DFT results

Crystal, Symmetry, System, Theory, Result, experiment
SrUO4, Pbcm, -, HSE06, theoretical band gap 4.04 eV, -
cotunnite-type thorium disulfide, -, -, r2SCAN+rVV10, magnetic moment 0.00 Bohr magnetons per atom, -
KGeSiH, Pmn21, -, r²SCAN, magnetic moment 0.00 Bohr magnetons per atom, -
Ti3Sn4Ge2F24, C2, -, HSE06, theoretical direct band gap 4.12 eV, -
Cs2MnCl6, Fm-3m, -, time-dependent LDA, main EELS peak energy (TDDFT) 22.9 eV, -
HfTa2C2, R-3m, -, "phonons alone in r2SCAN, at 300 K", "electron λ_mfp (300 K, r2SCAN) 16.7 nm", -
BaMg2, P63/mmc, -, "r2SCAN, from the optical spectrum", intraband plasma frequency 2.92 eV, -
IrSnAs, Pmn21, -, HSE06, bandgap calculated with the HSE06 hybrid functional 0.19 eV, -
Ti5CuAlC3, R3m, -, r²SCAN, formation enthalpy -0.71 eV/atom, -
β-CoGa, -, -, r²SCAN, formation enthalpy -0.19 eV/atom, formation enthalpy -71 kJ/mol (B2)
ZnAl2Se4, Pmm2, "gap: HSE06, wavelength: 589, thickness: 500", "an independent-particle absorption spectrum (r2SCAN, shifted to HSE06's gap)", theoretical absorption onset relative to the band gap 0.95 eV; n at 589 nm 2.53; birefringence at 589 nm 0.028, -
Ba2Rh3Cd, R-3m, -, r²SCAN, formation enthalpy -0.23 eV/atom, -
RbUCl6, R-3, -, r2SCAN+rVV10, volume 29.1 Å³/atom, -
VWO5(OH), P1, -, r²SCAN, volume 11.3 Å³/atom, -
Hg3SbF6, P-3m1, -, r2SCAN+rVV10, "width of the transparency window above the lowest plasmon 2.09 eV; width of the energy window where the principal components of Re ε differ in sign 3.15 eV; C*_ab 7; color coordinate L* 83; a* value -1; b* color value (+ yellow, − blue) 7", -
AsCl5 (arsenic pentachloride), Pmmn, -, r2SCANh, theoretical band gap 2.62 eV, -
GaHfS4Cl, Pmmn, -, r2SCAN+rVV10, ρ 4.59 g/cm^3; energy relative to the most stable decomposition products 83 meV/atom; E_coh per atom 4.53 eV/atom, -
LaTe (lanthanum monotelluride), Fm-3m, -, "PET-OMat, quasi-harmonic to first order, on a structure that the potential relaxed and DFT didn't", "α_c (300 K, MLIP) 12.6 10⁻⁶/K", "linear thermal expansion coefficient 18 10⁻⁶/K (293 to 573 K, X-ray)"
orthorhombic perovskite TmScO3, -, -, r²SCAN, bulk modulus 183 GPa, -
KBa3Bi4O12, Pmm2, -, r²SCAN, formation enthalpy -1.83 eV/atom, -
LiPt2S3, P63mc, -, r2SCAN+rVV10, lowest optical phonon frequency at Γ 25 cm-1; highest optical phonon frequency for q → 0 including the nonanalytic term 362 cm-1, -
KBa2SnS4Cl, I4/mcm, -, r2SCAN+rVV10, volume 28.9 Å³/atom, -
GeTaN3, Cc, "temperature: 300, grain: 50", Boltzmann equation in r2SCAN, "BTE-calculated mean phonon thermal conductivity κ_ph at 300 K using the r²SCAN functional 5.19 W/m-K; κ_L (r2SCAN, T = 300 K, grain size 50 nm) 3.4 W/m-K", -
ScOI (scandium oxyiodide), Pmmn, -, r2SCAN+D4, formation enthalpy -2.82 eV/atom, -